Calculated properties

Within DFT-LDA, ZnTl₂F₄ (I4/mmm) (biaxially strained by +1% in the (001) plane) is found to have a computed min. direct gap of 3.576 eV.